Simulation summary

## C₂H₁₄F₂Fe₂N₂O₁₀S₂ (P-1)
r2SCAN+U+rVV10 results
magnetic moment: 0.00 μ_B/atom

## Na4PaO5 (I4/m)
r2SCAN results
magnetic moment: 0.10 μ_B/atom

## TlFeHfS₃ (Cmcm)
r2SCAN results
magnetic moment: 0.00 μ_B/atom

## Sc₈Co₂Bi (C2/m)
r2SCAN results
magnetic moment: 0.00 μ_B/atom

## C₂₂H₁₈CuN₁₀O₁₄S₄ (P-1)
r2SCAN+rVV10 results
magnetic moment: 0.01 μ_B/atom

## Ba₆SrCa₅ (C2/m)
r2SCAN results
magnetic moment: 0.00 μ_B/atom

## Li₂PbNiO₄ (Imma)
r2SCAN+U results
magnetic moment: 0.00 μ_B/atom

## Ba₂FeTiO₆ (P3m1)
r2SCAN+U results
magnetic moment: 0.07 μ_B/atom